First-principles data

- pair of neutral Br and Cd atoms in vacuum, ΔE = E_pair − ΣE_atom, lowest electronic state identified: scalar-relativistic r2SCAN (remark: not checked against measurements) potential energy of interaction with the atoms 1.3 Å apart 50.18 eV, potential energy of interaction with the atoms 1.4 Å apart 32.61 eV, potential energy of interaction with the atoms 1.5 Å apart 20.94 eV, potential energy of interaction with the atoms 1.6 Å apart 13.09 eV, potential energy of interaction with the atoms 1.8 Å apart 4.216 eV, potential energy of interaction with the atoms 2 Å apart 0.269 eV